- SiH3Cl adsorbed on Ni-terminated δ-Ni2Si(100) (axes b < a < c) precovered with 22.9 Ni per nm², 1.05 nm² cell: RPBE//rev-vdW-DF2 (remark: the same calculation in rev-vdW-DF2 missed its lab check on clean surfaces; an adsorbed state may be short-lived; it may split as it lands) surface binding energy of the adsorbate, Eb (negative if bound) -1.04 eV, ΔE_ads relative to the clean surface (positive = weaker adsorption) 0.02 eV
- bare Rh(111) surface, ordered monolayer of the phosphonic acid C10H6F17O3P (R-PO(OH)2 → RPO3* + H2, R = 1H,1H,2H,2H-perfluorodecyl), 3.22 molecules per nm², 2 per cell: rev-vdW-DF2 (remark: this kind of calculation missed its lab check; such tilts were far too large) avg. tail tilt vs. surface normal 34 deg
- a-Ga₂O₃, Ga atom (bonded to 5 O; to 4 O without the defect; 3.43 Å from the defect) at interstitial H (charge -1; as a hydroxyl; nearest metals Ga at 2.5 Å, Ga at 2.6 Å, Ga at 3.1 Å, Ga at 3.1 Å and Ga at 3.2 Å): r2SCAN (remark: such values missed their lab check; a learned potential made the glass; metals trap two of the electrons; includes a lasting rearrangement of the glass) ⁷¹Ga QCC (C_Q) -25.0 MHz, EFG asymmetry parameter η 0.33
- monoclinic HfO2 (P21/c), Mg on Hf's site next to N on O's site, charge 0, spin 1/2, on the O site with 3 Hf at a mean 2.08 Å, about C1 symmetry, nucleus: O with 3 Hf at 2.14 to 2.18 Å and 1 Mg at 2.29 Å, 2.67 Å from the atom with the most spin: r2SCAN on HSE06 geometries (remark: in a test radical the isotropic part was over 25% off the all-electron value) isotropic part of the ¹⁷O hyperfine tensor -8.43 MHz, anisotropic ¹⁷O hyperfine coupling constant b (A∥ = a + 2b) -3.71 MHz
- zinc-blende SiGe (F-43m), Ir on Si's site, an ordered alloy, charge 0, spin 1/2, about C3v symmetry: r2SCAN on HSE06 geometries N↑ − N↓ summed over all Ge atoms 0.43 electrons, N↑ − N↓ summed over all Ir atoms 0.28 electrons, N↑ − N↓ summed over all Si atoms 0.29 electrons
- amorphous indium gallium zinc oxide with an atomic ratio of In:Ga:Zn = 2:3:1, In atom (bonded to 5 O; 3.90 Å from the defect) at an O vacancy with one H 2.5 Å away (charge -1; as H on metal; the missing O was bonded to 2 Ga and 1 Zn; the metals nearest to the vacant site are Ga at 1.4 Å, Zn at 1.6 Å, Ga at 2.9 Å, Ga at 3.4 Å and Zn at 3.4 Å): r2SCAN (remark: not checked against measurements; a learned potential made the glass; metals trap two of the electrons, and in HSE06 such forms are almost never as stable as charge +1; without the cell's charged background, about 0.2 eV higher per unit of positive charge; with the core hole its sign may differ) initial-state In 1s core-level binding energy shift relative to the In average in the defect-free film -0.10 eV, initial-state In 1s core-level binding energy shift relative to the same atom in the defect-free structure -0.01 eV
- gas-phase reaction HfCpF3 → HfCpF2 + F: a collision-limit estimate on r2SCAN-D4//PBE0-D3(BJ) (remark: not checked against measurements) upper bound on log10(k∞/s⁻¹) at 200 °C -54.0, upper bound on log10(k∞/s⁻¹) at 300 °C -41.6, upper bound on log10(k∞/s⁻¹) at 400 °C -32.9
- Co substituting for Si at the (113) twin boundary in C54 TiSi2, 1.4 solute atoms per nm², with a the shortest axis and c the longest: RPBE (remark: not checked against measurements) E_seg (best site, relative to the matching site in bulk TiSi₂, negative if bound) -2.41 eV
- O vacancy with 2 N in place of 2 O beside it near the interface of amorphous Al₂O₃ on amorphous SiO₂, 1.2 Å into the amorphous Al2O3 from interface 1: HSE06 (remark: one site in one model; this method missed its lab check) isotropic N-14 hyperfine coupling constant of the atom with the largest spin density, charge state +1 32.6 MHz
- 4H-silicon carbide, aluminum atom occupying a silicon lattice site next to a scandium atom occupying a silicon lattice site, 4H polytype, charge -1, spin 1/2, on the hexagonal site of Si and the quasi-cubic site of Si, about Cs symmetry, nucleus: C with 2 Si at 1.83 Å, 1 Al at 1.99 Å and 1 Sc at 2.14 Å, with the most spin: DD-PBE0 on HSE06 geometries A_iso(¹³C) 48.3 MHz, axial component b of the carbon-13 hyperfine tensor (A∥ = a + 2b) 53.0 MHz, local spin population from Voronoi analysis 0.561 electrons
- wurtzite Zn0.67Mg0.33O with Ga on 4.17% of the cation sites and compensating vacancies on 2.08% of the cation sites, stress-free, one quasi-random Zn29Mg16Ga2O48 cell, single domain: LDA (remark: the same calculation in r2SCAN+rVV10 missed its lab check) 33 component of the piezoelectric strain tensor d 16.5 pm/V, 31 component of the piezoelectric strain tensor d -7.4 pm/V, 15 component of the piezoelectric strain tensor d -11.6 pm/V, effective d33,f of a film clamped by its substrate, along c 8.10 pm/V
- a-SiO₂ with 4.1 surface OH sites per nm², band of the scissor of CH2 bonded to C and N (mixed with the antisymmetric deformation of CH3 bonded to C; antisymmetric deformation of CH3 bonded to N; one mode per cell) at the reacting site before the step (O)2Hf(NEtMe)2* + H2O → (O)2Hf(NEtMe)(OH)* + HNEtMe (earlier: Hf(NEtMe)4 binds at O-H and loses NEtMe as HNEtMe, then the grafted group loses NEtMe as HNEtMe to another O-H), 1.5 nm² cell: r2SCAN+rVV10 (remark: not checked against measurements; one small patch, and a learned potential made the glass) infrared intensity per cell for polarization perpendicular to the surface 0.2 km/mol
- BP (F-43m), in shear on (111) along [11-2], other stresses relaxed: HSE06 on r2SCAN geometries (remark: the same calculation in r2SCAN missed its lab check; another distortion may set in much earlier) theoretical shear strength estimated at the r2SCAN peak-stress strain 29.2 GPa
- SiH₄ on Si-terminated HfSi(210) (b < c < a setting): optB88-vdW//rev-vdW-DF2 (remark: the same calculation in rev-vdW-DF2 missed its lab check on binding energies) harmonic ΔG_ads at 200 °C, 10 Pa 0.04 eV, harmonic ΔG_ads at 300 °C, 10 Pa 0.28 eV, harmonic ΔG_ads at 400 °C, 10 Pa 0.52 eV
- a (101) superlattice of rutile TiO2 and SiO2, 3 and 1 cation planes in turn, stress-free, space group P21/c, the ideal rutile cell's axes: PBEsol (remark: the same calculation in r2SCAN+rVV10 missed its lab check; undoped rutile TiO2 comes out much too soft) frequency of the a-polarised soft phonon 61 cm-1, b-axis soft-mode frequency 61 cm-1, frequency of the soft mode polarized along c 61 cm-1, a-axis soft-mode contribution normalized to the a-axis ionic dielectric constant 0.21, soft-mode fraction of the ionic dielectric constant along b 0.29, fractional soft-mode contribution to ε_ion along c 0.48
- gaseous AlPhCl, name: chloro(phenyl)aluminium: binary-encounter-Bethe (BEB) theory on G0W0 levels//ωB97X-D3(BJ) (remark: not checked against measurements) ionization rate constant Kiz for Maxwellian electrons at Te = 2 eV 8.6e-16 m³/s, ionization rate constant Kiz for Maxwellian electrons at Te = 3 eV 6e-15 m³/s, ionization rate constant Kiz for Maxwellian electrons at Te = 5 eV 3.4e-14 m³/s, ionization rate constant Kiz for Maxwellian electrons at Te = 10 eV 1.6e-13 m³/s
- A-lanthanum oxide, germanium atom occupying a lanthanum lattice site next to a zirconium atom occupying a lanthanum lattice site, charge +2: r2SCAN net Bader charge of one oxygen atom located 0.9 Å from the centre of the defect -1.39 e, net Bader charge of one oxygen atom located 2.2 Å from the centre of the defect -1.32 e, O Bader charge (mean of 2 atoms, 2.6 Å from defect centre) -1.38 e, q_Bader(O) at 3.0 Å from the defect centre (mean of 2 atoms, lower-valued of 2 distinct sets there) -1.42 e, O Bader charge averaged over 2 atoms of the type with the higher signed value among 2 types 3.0 Å from the defect center -1.34 e, La Bader charge (mean of 2 atoms, 3.2 Å from defect centre) 2.11 e
- magnesium oxide (MgO), osmium atom occupying a magnesium lattice site, charge +2, spin 1, about D4h symmetry: HSE06 N↑ − N↓ summed over all Mg atoms 0.01 electrons, N↑ − N↓ summed over all O atoms 0.50 electrons, N↑ − N↓ summed over all Os atoms 1.48 electrons
- gas-phase dissociative ionization e⁻ + Hf(NiPr2)(OMe)3 → Hf(NiPr2)(OMe)2⁺ (rearranged) + OCH3 + 2 e⁻: PBE0-D3(BJ)//ωB97X-D3(BJ) (remark: not checked against measurements) thermodynamic threshold (T = 0 K) 10.19 eV
- Zr–O bond cleavage in Zr(OH)₂F-OZr(OH)₃ (a cluster model of ZrO₂) by HF in aqueous solution, 3 further explicit waters, etchant at 1 mol/L, a path on which the metal first binds the new group: PBE0-D3(BJ)/SMD//B3LYP-D4 (remark: this method missed its lab check; includes the metal's uptake of water; the metal may hold too few waters; forms with a further bridge, which can be much lower, were left out) G_rel of the 1st TS (forming Zr–F bond, 25 °C, zero at separated reactants) -36.8 kJ mol⁻¹, ΔG for forming the first intermediate, with the bond unbroken and a new non-water ligand on the metal, from the separate reactants at 25 °C -98.2 kJ mol⁻¹, Gibbs energy ΔG at 25 °C of transition state 2 (2 hydrogen transfers) referenced to infinitely separated reactants -54.9 kJ mol⁻¹, ΔG(IM2) relative to isolated reactants (bond unbroken, new metal-bound group other than H₂O, T = 25 °C) -100.9 kJ mol⁻¹, Gibbs free energy of TS3 (Zr-O bond cleavage) relative to the separated reactants at 25 °C -57.9 kJ mol⁻¹
- layered hexagonal (held flat) GaN with Mg on 25% of the cation sites and Sn on 25% of the cation sites, stress-free, one quasi-random Ga24Mg12Sn12N48 cell: LDA (remark: not checked against measurements) total energy difference with respect to the wurtzite phase 275.9 meV per formula unit
- an extra Ti atom in hydrogenated amorphous silicon nitride (SiN:H) with 20% H, charge +4, Fermi level at mid-gap, mean over cells' lowest sites: r2SCAN (remark: not checked against measurements; the glass is a bond-switching model) dissolution energy relative to bulk Ti 5.17 eV, solution energy relative to an isolated Ti atom 0.52 eV
- cubic Y2O3 (Ia-3), Al on Y's site next to Ge on Y's site, charge 0, spin 1/2, on the Y site with 6 O at a mean 2.28 Å and the Y site with 6 O at a mean 2.28 Å, about C1 symmetry, nucleus: O with 3 Y at 2.17 to 2.25 Å, 2.58 Å from the atom with the most spin: HSE06 (remark: this charge is never the stable one) isotropic part of the ¹⁷O hyperfine tensor -41.4 MHz, anisotropic ¹⁷O hyperfine coupling constant b (A∥ = a + 2b) -9.88 MHz, CQ(¹⁷O) -1.84 MHz, EFG asymmetry parameter η 0.11, local spin population from Voronoi analysis 0.074 electrons, l = 0 projected spin population in the atom's PAW sphere 0.005 electrons
- Si(100)-2×1 saturated with one NH₂ and one H per dimer (NH₂ groups aligned on one side of the row), band of the antisymmetric N-H stretch of NH2 bonded to Si (4 modes per cell), 1.2 nm² cell: r2SCAN+rVV10 (remark: not checked against measurements) infrared intensity per cell for polarization perpendicular to the surface 3.8 km/mol